{"compound": "Si3Br7", "space_group": "P-1", "method": "r2SCAN+D4", "net magnetic moment [μB per atom]": 0.0}